Simulation summary

formula & space group & method & remark & energy of mixing from Ba2PdAg3Ga4 and Sr2PdAg3Ga4 in the P-4m2 structure [meV/atom] \\
\hline
Ba3SrPd2Ag6Ga8 & Fmm2 & r2SCAN+SOC & doubtful: it includes the strain energy of another functional's geometry & -1.75 \\